First-principles data

Compound  Symmetry  Case  Functional  Calculated smallest direct gap [eV]
LaPtSbO6  P312  +1.6% biaxial strain in the (0001) plane  r2SCAN+D3(BJ)-ATM  2.772
CaMgSe2  R3m  -  WC  2.319